DFT (r2SCAN) run on PtIrSc₂ [P4/mmm, tetragonal] finished: heat of formation = -1.2 eV per atom
r2SCAN+rVV10 run on Cu2TcCl6 [R-3] finished: Tc NQCC (absolute value) = 1.54 MHz, maximum technetium nuclear quadrupole resonance (NQR) frequency = 0.248 MHz, principal component of the electric field gradient at the chlorine site = 12.9 ×10²¹ V/m², EFG asymmetry parameter η at the Cl site = 0.73, Cl NQCC (absolute value) = 25.6 MHz, maximum chlorine nuclear quadrupole resonance (NQR) frequency = 13.9 MHz
r2SCAN+rVV10 run on Ca2PtBi [P4/mmm] finished: mean atomic volume = 25 Å3/atom
DFT (r2SCAN) run on La2MnRh3P4 [P-4m2] finished: density of states at the Fermi energy = 0.36 per eV per atom
DFT (r2SCAN) run on Ga₂Fe₄Mn₂C [P4/mmm, tetragonal] finished: heat of formation = -0.1 eV per atom
DFT (r2SCAN) run on UCeTl₂O₆ [Fm-3m, cubic] finished: mean atomic volume = 16 Å3/atom
DFT (r2SCAN) run on Cu₂YTbO₄ [P-3m1, trigonal] finished: distance between the nearest copper and oxygen atoms = 1.81 Å, distance between the nearest terbium and oxygen atoms = 2.29 Å, distance between the nearest yttrium and oxygen atoms = 2.29 Å
DFT (r2SCAN) run on PtSi₂ [Cmce, orthorhombic] finished: N(EF) including spin-orbit coupling = 0.23 per eV per atom, binding energy per atom relative to free atoms (SOC included) = 5.14 eV per atom
DFT (r2SCAN) run on Sn₆V₆Nb [P6/mmm, hexagonal] finished: Sn 5p PDOS per atom integrated over occupied states = 2.9, DOS-weighted average of E − EF over occupied Sn 5p states = -3.37 eV
r2SCAN shifted to the HSE06 gap run on RhGaMgO₄ [P4₁22, tetragonal] finished: E_onset (direct absorption, α = 1/μm) = 3.62 eV, calculated absorption onset relative to the band gap = 0.48 eV, E_onset (direct absorption, α = 10/μm) = 4.11 eV, α_direct at λ = 589 nm = 0.00 per μm, limiting efficiency of a 0.5-micrometre-thick solar cell based on the direct absorption spectrum = 1.1 %
DFT (r2SCAN) run on CaCu6Ge2 [P4/mmm] finished: plasma frequency = 5.66 eV, rms band velocity at the Fermi level = 8.16 ×10⁵ m/s, ρ0λ product = 12.9 ×10⁻¹⁶ Ω m², minimum plasma frequency = 5.00 eV, Drude plasma energy (maximum over directions) = 5.96 eV, ρ0λ along the best axis = 11.4 ×10⁻¹⁶ Ω m²
DFT (r2SCAN) run on LaMg2PtGa [I4mm] finished: optical dielectric constant (real part, 633 nm) = -11, imaginary part of the dielectric constant at a wavelength of 633 nm = 15
DFT (r2SCAN) run on SnRhLi₄O₆ [C2, monoclinic] finished: energy separation to the next valence band of the same spin = 0.16 eV
DFT (r2SCAN) run on EuLiH₃ [Pm-3m, cubic] finished: magnetization M = 1.4 μB per atom
DFT (r2SCAN) run on W₂DyRbO₈ [P-3m1, trigonal] finished: conduction-band effective mass = 1.40 mₑ
DFT (r2SCAN) run on CoMnHf₂ [P4/mmm, tetragonal] finished: unsigned on-site spin magnetic moment (Mn, w/ SOC) = 0.46 Bohr magnetons, unsigned on-site spin magnetic moment (Co, w/ SOC) = 1.17 Bohr magnetons, total spin magnetic moment with spin-orbit coupling = 0.28 μB per formula unit
r2SCAN+rVV10 run on TlGeSbSe₃ [P2₁/m, monoclinic] finished: distance to the convex hull = 45 meV per atom, atomisation energy per atom = 3.18 eV per atom, calculated density = 6.41 g cm⁻³, E_form (SOC) = -0.270 eV per atom
r2SCAN+rVV10 run on Sr₅Ge₂P₆ [Pbam, orthorhombic] finished: calculated smallest direct band-gap energy Eg,dir = 0.30 eV
r2SCAN+U run on VMg₁₄SrO₁₆ [Pmmm, orthorhombic] finished: conduction-band effective mass = 0.36 mₑ
DFT (r2SCAN) run on NiHf₃C [Cmcm, orthorhombic] finished: Hf 5d PDOS per atom integrated over occupied states = 3.0, DOS-weighted average of E − EF over occupied Hf 5d states = -2.20 eV, Ni 3d PDOS per atom integrated over occupied states = 8.8, DOS-weighted average of E − EF over occupied Ni 3d states = -2.29 eV, C 2p PDOS per atom integrated over occupied states = 3.4, DOS-weighted average of E − EF over occupied C 2p states = -3.14 eV
DFT (r2SCAN) run on Y4MnS7 [Cm] finished: electron DOS effective mass = 0.79 mₑ, effective density of states in the conduction band at 300 K = 1.8e+19 per cm³, E(next same-spin CB) − E(lowest CB) = 0.45 eV, hole mass = 2.8 mₑ, density-of-states mass md* for holes = 4.5 mₑ, effective density of states at the valence band edge at 300 K = 2.4e+20 per cm³
r2SCAN+rVV10 run on PuCuNa₂Cl₈ [P-1, triclinic] finished: conduction-band effective mass at 13° from the normal to the (001) plane = 35 mₑ
DFT (r2SCAN) run on Cr₂MgSe₄ [Fd-3m, cubic] finished: effective density of states at the valence band edge at 300 K = 3.5e+20 per cm³, energy separation to the next valence band of the same spin = 0.00 eV, energy offset to the valence-band maximum of the other spin channel = 0.11 eV
r2SCAN+rVV10 run on RbKPb2Sb2 [P3m1] finished: Pb 6p PDOS per atom integrated over occupied states = 2.5, occupied Pb 6p band center relative to the valence band maximum = -2.37 eV, Sb 5s PDOS per atom integrated over occupied states = 1.7, occupied Sb 5s band center relative to the valence band maximum = -8.84 eV, Sb 5p PDOS per atom integrated over occupied states = 3.7, occupied Sb 5p band center relative to the valence band maximum = -2.02 eV